crystal & symmetry & functional & remark & cell volume per atom [A^3/atom] \\
\hline
rhombohedral Fe$_{2}$NiB$_{3}$ & R32, No. 155 & HISS & doubtful: a missing or small moment may come from starting with too little spin, or none & 7.9 \\